First-principles data

| crystal | case | functional | remark | segregation energy from its most stable site in bulk Ir (negative if bound) (most stable site) [eV] |
|---|---|---|---|---|
| Zn at the Σ5 (210)[001] symmetric tilt grain boundary of Ir (fcc) | 1.21 solute atoms/nm² | RPBE | the same calculation in r2SCAN missed its lab check | -0.35 |